Calculated properties

transition-state theory on optB88-vdW//r2SCAN+rVV10 run on amorphous Ta2O5 with 4.7 OH/nm², reaction [C4H9O3P]H* + MoO2Cl2 → [C4H9O3P]MoO2Cl* + HCl at a full inhibitor layer of butylphosphonic acid (bound by BuPO3H2 + OH* → PC4H10O3* + H2O; 4.7 per nm²), cell footprint 1.27 nm², gas pressure set to 10 Pa (remark: not checked against measurements; one patch of a glass that a learned potential made; the slab has a lower form; with estimated vibrations) finished: log10(net TOF / s⁻¹) at 250 °C, without competing reactions = -5.7, log10(net TOF / s⁻¹) at 400 °C, without competing reactions = -4.4, log10(net TOF / s⁻¹) at 550 °C, without competing reactions = -3.6
transition-state theory on optB88-vdW//r2SCAN+rVV10 run on bare Cu(111), reaction Hf(NMe2)4 → C8H23HfN4* + H* (by C-H scission; Hf(NMe2)4 = tetrakis(dimethylamido)hafnium) at a full inhibitor layer of butyl(dimethylamino)dimethylsilane (bound by SiMe2(nBu)(NMe2) → SiC8H20N* + ½ H2; 1.3 per nm²), less one molecule per cell,, 1.48 nm² cell, gas at 10 Pa (remark: not checked against measurements; assumes that the H is carried off; no path to this product was searched; with estimated vibrations) finished: log10(net TOF / s⁻¹) at 150 °C, without competing reactions = 0.0, log10(net TOF / s⁻¹) at 250 °C, without competing reactions = -1.1, log10(net TOF / s⁻¹) at 350 °C, without competing reactions = -1.7
transition-state theory on optB88-vdW//r2SCAN+rVV10 run on low-cristobalite SiO2(101) carrying 4.9 surface-bound NH2 species per nm², reaction NH2* + BuSH → SBu* + NH3 (BuSH = butanethiol), cell footprint 1.63 nm², gas pressure set to 10 Pa (remark: r2SCAN+rVV10 missed its lab check on sticking probabilities; a higher saddle may lie on the way; the slab has a lower form; the surface is metastable, as it has a lower form) finished: log10(net TOF / s⁻¹) at 150 °C, without competing reactions = -6.2, log10(net TOF / s⁻¹) at 250 °C, without competing reactions = -5.5, log10(net TOF / s⁻¹) at 350 °C, without competing reactions = -4.9, log10(net TOF / s⁻¹) at 450 °C, without competing reactions = -4.5
transition-state theory on r2SCAN+rVV10 run on a-Si3N4 slab terminated by NH2 (4.3 nm⁻²) and NH (4.3 nm⁻²), reaction N-[C2H6ClSi]* + MoCl5 → N-MoCl4* + [C2H6ClSi]Cl at a full inhibitor layer of dichlorodimethylsilane (bound by SiMe2Cl2 + H* → SiC2H6Cl* + HCl; 2.6 per nm²), less one molecule per cell,, cell footprint 1.16 nm², gas pressure set to 10 Pa (remark: not checked against measurements; a structure isn't fully relaxed; from a constrained structure, not a true saddle; its edge-sharing tetrahedra may be unusually reactive; one patch of a glass that a learned potential made; the final products' energy is unknown; the slab has a lower form; with estimated vibrations) finished: log10(net TOF / s⁻¹) at 250 °C, without competing reactions = -33.4, log10(net TOF / s⁻¹) at 400 °C, without competing reactions = -26.4, log10(net TOF / s⁻¹) at 550 °C, without competing reactions = -22.0
transition-state theory on rev-vdW-DF2//r2SCAN+rVV10 run on H-passivated Si(100)-2×1 with each dimer atom bonded to one H, reaction Si-H* + HfCp2Me2 → Si-Hf(C5H5)2Me* + CH4 (HfCp2Me2 = bis(cyclopentadienyl)dimethylhafnium), cell footprint 1.18 nm², gas pressure set to 10 Pa (remark: this method missed its lab check on sticking probabilities) finished: log10(net TOF / s⁻¹) at 150 °C, without competing reactions = -7.8, log10(net TOF / s⁻¹) at 250 °C, without competing reactions = -6.8, log10(net TOF / s⁻¹) at 350 °C, without competing reactions = -6.0, log10(net TOF / s⁻¹) at 450 °C, without competing reactions = -5.5
transition-state theory on HSE06-D3(BJ)//r2SCAN+rVV10 run on amorphous TiO2 with 4.1 OH/nm², reaction O-H* + Ru(EtCp)2 → O-Ru(EtCp)* + EtCpH (Ru(EtCp)2 = bis(ethylcyclopentadienyl)ruthenium) at a full inhibitor layer of aniline (bound by aniline + OH* → C6H6N* + H2O; 2.7 per nm²), cell footprint 1.46 nm², gas pressure set to 10 Pa (remark: not checked against measurements; one patch of a glass that a learned potential made; with estimated vibrations) finished: log10(net TOF / s⁻¹) at 150 °C, without competing reactions = -22.4, log10(net TOF / s⁻¹) at 250 °C, without competing reactions = -18.4, log10(net TOF / s⁻¹) at 350 °C, without competing reactions = -15.7
transition-state theory on optB88-vdW//r2SCAN+rVV10 run on amorphous HfO2 with 6.7 OH per nm², reaction C3H9OSi* + H2 → C3H10OSi + H* at a full inhibitor layer of (dimethylamino)trimethylsilane (bound by SiMe3(NMe2) + H* → SiC3H9* + C2H7N; 2.5 per nm²), 1.19 nm² cell, gas at 10 Pa (remark: r2SCAN+rVV10 missed its lab check on layers' densities and losses; one patch of a glass that a learned potential made) finished: log10(net TOF / s⁻¹) at 150 °C, without competing reactions = -18.1, log10(net TOF / s⁻¹) at 250 °C, without competing reactions = -13.9, log10(net TOF / s⁻¹) at 350 °C, without competing reactions = -11.3, log10(net TOF / s⁻¹) at 450 °C, without competing reactions = -9.5
transition-state theory on rev-vdW-DF2//r2SCAN+rVV10 run on bare Ru(0001) slab, reaction [C5H7O2]* + Ru(chd)(CO)3 → [C5H7O2]Ru(chd)(CO)2* + CO (Ru(chd)(CO)3 = tricarbonyl(1,3-cyclohexadiene)ruthenium) at a full inhibitor layer of acetylacetone (enol) (bound by Hacac → C5H7O2* + ½ H2; 2.5 per nm²), cell footprint 1.57 nm², gas pressure set to 10 Pa (remark: not checked against measurements; an unconfirmed saddle; with estimated vibrations) finished: log10(net TOF / s⁻¹) at 150 °C, without competing reactions = -18.3, log10(net TOF / s⁻¹) at 250 °C, without competing reactions = -15.6, log10(net TOF / s⁻¹) at 350 °C, without competing reactions = -13.7
transition-state theory on optB88-vdW//r2SCAN+rVV10 run on bare W(110) slab, reaction Hf(NMe2)4 → Hf(NMe2)3* + NMe2* (Hf(NMe2)4 = tetrakis(dimethylamido)hafnium) at a full inhibitor layer of trichloro(propyl)silane (bound by Si(nPr)Cl3 → SiC3H7* + 3 Cl*; 1.3 per nm²), cell footprint 1.48 nm², gas pressure set to 10 Pa (remark: not checked against measurements; from a constrained structure, not a true saddle; the inhibitors move aside, over an unknown barrier; the product can fall back, so it assumes a further step that takes 1 s; with estimated vibrations) finished: log10(net TOF / s⁻¹) at 150 °C, without competing reactions = 4.1, log10(net TOF / s⁻¹) at 250 °C, without competing reactions = 0.9, log10(net TOF / s⁻¹) at 350 °C, without competing reactions = -2.4
transition-state theory on optB88-vdW//r2SCAN+rVV10 run on bare TiN(100), reaction Ru(PhEt)(Et-chd) → Ru(PhEt)* + Et-chd* (Ru(PhEt)(Et-chd) = (1-ethyl-1,4-cyclohexadiene)(ethylbenzene)ruthenium) at a full inhibitor layer of bis(dimethylamino)dimethylsilane (bound by SiMe2(NMe2)2 → SiC4H12N* + C2H6N*; 1.1 per nm²), less one molecule per cell,, 1.78 nm² cell, gas at 10 Pa (remark: not checked against measurements; a by-product's leaving isn't counted; from a constrained structure, not a true saddle; its electronic state is in doubt; with estimated vibrations) finished: log10(net TOF / s⁻¹) at 150 °C, without competing reactions = 4.1, log10(net TOF / s⁻¹) at 250 °C, without competing reactions = 4.0, log10(net TOF / s⁻¹) at 350 °C, without competing reactions = 3.6
transition-state theory on optB88-vdW//r2SCAN+rVV10 run on bare Co(0001) slab, reaction Hf(NMe2)4 → Hf(NMe2)3* + NMe2* (Hf(NMe2)4 = tetrakis(dimethylamido)hafnium) at a full inhibitor layer of aniline (bound by aniline → C6H6N* + ½ H2; 2.0 per nm²), less one molecule per cell,, cell footprint 1.47 nm², gas pressure set to 10 Pa (remark: not checked against measurements; from a constrained structure, not a true saddle; the product can fall back, so it assumes a further step that takes 1 s; the top may be a constrained point on the way into the layer; with estimated vibrations) finished: log10(net TOF / s⁻¹) at 150 °C, without competing reactions = 2.2, log10(net TOF / s⁻¹) at 250 °C, without competing reactions = -1.6, log10(net TOF / s⁻¹) at 350 °C, without competing reactions = -4.3
transition-state theory on r2SCAN+rVV10 run on amorphous WO3 with 4.1 × 10¹⁴ OH/cm² (model of W native oxide), reaction OH* + AcOH → OAc* + H2O (AcOH = acetic acid), cell footprint 1.46 nm², gas pressure set to 10 Pa (remark: this method missed its lab check on sticking probabilities; from a constrained structure, not a true saddle; one patch of a glass that a learned potential made; with estimated vibrations) finished: log10(net TOF / s⁻¹) at 150 °C, without competing reactions = -1.2, log10(net TOF / s⁻¹) at 250 °C, without competing reactions = -0.8, log10(net TOF / s⁻¹) at 350 °C, without competing reactions = -0.5, log10(net TOF / s⁻¹) at 450 °C, without competing reactions = -0.3
transition-state theory on rev-vdW-DF2//r2SCAN+rVV10 run on amorphous Si2N2O surface terminated with 1.7 NH2, 3.4 OH and 3.4 NH groups per nm², reaction O-H* + Ge2H6 → O-GeH2(GeH3)* + H2, cell footprint 1.18 nm², gas pressure set to 10 Pa (remark: this method missed its lab check on sticking probabilities; its edge-sharing tetrahedra may be unusually reactive; one patch of a glass that a learned potential made; the slab has a lower form; with estimated vibrations) finished: log10(net TOF / s⁻¹) at 150 °C, without competing reactions = -15.5, log10(net TOF / s⁻¹) at 250 °C, without competing reactions = -12.7, log10(net TOF / s⁻¹) at 350 °C, without competing reactions = -10.7, log10(net TOF / s⁻¹) at 450 °C, without competing reactions = -9.3
transition-state theory on HSE06-D3(BJ)//r2SCAN+rVV10 run on amorphous Al2O3 with 7.2 OH per nm², reaction [C4H10Si]H* + MoCl5 → [C4H10Si]MoCl4* + HCl at a full inhibitor layer of butylsilane (bound by SiH3(nBu) + H* → SiC4H11* + H2; 2.7 per nm²), less one molecule per cell,, 1.11 nm² cell, gas at 10 Pa (remark: not checked against measurements; one patch of a glass that a learned potential made; the slab has a lower form; with estimated vibrations) finished: log10(net TOF / s⁻¹) at 250 °C, without competing reactions = 3.1, log10(net TOF / s⁻¹) at 400 °C, without competing reactions = 2.4, log10(net TOF / s⁻¹) at 550 °C, without competing reactions = 1.9
transition-state theory on rev-vdW-DF2//r2SCAN+rVV10 run on bare Pt(111) slab, reaction MoO2Cl2 → MoO2Cl* + Cl*, cell footprint 1.07 nm², gas pressure set to 10 Pa (remark: this method missed its lab check on sticking probabilities; a higher saddle may lie on the way; a lower path may exist; its electronic state is in doubt; the adsorbed molecule has a nearly broken bond; the product can fall back, so it assumes a further step that takes 1 s) finished: log10(net TOF / s⁻¹) at 150 °C, without competing reactions = 1.6, log10(net TOF / s⁻¹) at 250 °C, without competing reactions = -1.1, log10(net TOF / s⁻¹) at 350 °C, without competing reactions = -3.0, log10(net TOF / s⁻¹) at 450 °C, without competing reactions = -4.4
transition-state theory on r2SCAN+rVV10 run on Cu native-oxide surrogate, Cu2O(100) with 5.6 bridging OH per square nanometer, reaction C6H11* + H2O → C6H12O + H* at a full inhibitor layer of 3-hexyne (bound by hexyne + H* → C6H11*; 2.8 per nm²), cell footprint 1.43 nm², gas pressure set to 10 Pa (remark: this method missed its lab check on layers' densities and losses; a higher saddle may lie on the way; with estimated vibrations) finished: log10(net TOF / s⁻¹) at 150 °C, without competing reactions = -17.0, log10(net TOF / s⁻¹) at 250 °C, without competing reactions = -13.6, log10(net TOF / s⁻¹) at 350 °C, without competing reactions = -11.3, log10(net TOF / s⁻¹) at 450 °C, without competing reactions = -9.7
transition-state theory on optB88-vdW//r2SCAN+rVV10 run on bare Mo(110) slab, reaction MoCl5 → MoCl5* (between the inhibitors) at a full inhibitor layer of butylamine (bound by BuNH2 → C4H10N* + ½ H2; 5.9 per nm²), less one molecule per cell,, cell footprint 1.54 nm², gas pressure set to 10 Pa (remark: not checked against measurements; from a constrained structure, not a true saddle; the adsorbed precursor is ionized, so this holds only at about one per cell; the top may be a constrained point on the way into the layer; with estimated vibrations) finished: log10(net TOF / s⁻¹) at 250 °C, without competing reactions = 4.0, log10(net TOF / s⁻¹) at 400 °C, without competing reactions = 4.1, log10(net TOF / s⁻¹) at 550 °C, without competing reactions = 4.0